Simulation summary

Q: What does PBEsol give for the (10-10) facet of Y3NiSn5 (P-62m) (slab thickness = 19.9 Å)?
A: The calculated electronic band gap is 0.00 eV.